{"formula": "regular O atom (as a self-trapping site) near the interface of amorphous HfO2 on amorphous SiO2", "case": "layer: amorphous HfO₂, distance from interface 1: 1.1 Å, bonded atoms: 2 Hf", "xc": "HISS", "remark": "one site in one model; a metastable level in HSE06; the glass itself may hold the carrier; the same calculation in HSE06 missed its lab check", "thermodynamic charge-state transition energy (+2/+1) measured from the valence band top of amorphous HfO₂ [eV]": 0.96, "thermodynamic charge-state transition energy (+1/0) measured from the valence band top of amorphous HfO₂ [eV]": 0.60}